First-principles data

When F_O in monoclinic Na₂MgSi₅O₁₂ (P2/c, No. 13) (4g (0.19, 0.49, 0.9), in the defect's most favourable growth limit) is calculated with r2SCAN with HSE06 band edges, the energy of defect formation with the Fermi level at the gap centre is 0.56 eV.
We ran DFT (r2SCAN) on the (101) surface of orthorhombic La₅CuTi₂O₇S₅ (Pnma, No. 62) (Cu termination above O) and found that its specific surface energy is 0.9 J/m2.
When the (101) surface of tetragonal Y₅Ga₃ (P4/ncc, No. 130) (Y termination above a half layer of Ga, Y and 2 Ga) is calculated with DFT (r2SCAN), the specific surface energy is 1.3 J/m2.
We ran hybrid DFT (HSE06) on the (Sb_Sn + Sb_Sn) complex in rutile SnO₂ and found that its binding energy (positive if bound) for p-type limit, E_F = E_v is -0.37 eV, its binding energy (positive if bound) for E_F = E_v + E_g/2 is -0.37 eV, its binding energy (positive if bound) for n-type limit, E_F = E_c is -0.37 eV and its binding energy (positive if bound) for neutral defects is -0.37 eV.
When the (001) surface of YPd2Si2 (I4/mmm) (ending in Y over Si and, on the other side, ending in Si over 2 Pd) is calculated with DFT (r2SCAN), the average surface energy is 1.78 J/m2 and the mean surface stress (f_xx + f_yy)/2 (tension positive) is 0.3 N/m.
We ran r2SCAN with HSE06 band edges on Ga_Sn in Heusler Ru₂TiSn (Fm3̄m, No. 225) (optimal growth conditions for forming the defect) (remark: Its formation energy is below zero at every Fermi level, so either the crystal takes up this defect in bulk, or a competing phase that would limit it isn't listed) and found that its charge-state 0 formation energy (E_F at the VB maximum) is -0.54 eV and its charge-state -1 formation energy (E_F at the VB maximum) is -0.54 eV.
We ran hybrid DFT (HSE06) on Hf on Al's site next to La on Al's site in alpha-Al2O3 (R-3c) (remark: Hf_Al–La_Al(+3) may not be converged; shallow levels aren't counted) and found that its max. stable charge state is 3 e.
We ran hybrid DFT (HSE06) on O vacancy in β-Ga2O3 (C2/m) and found that its magnetic moment (q = +2) is 0 μB and its magnetic moment (q = 0) is 0 μB.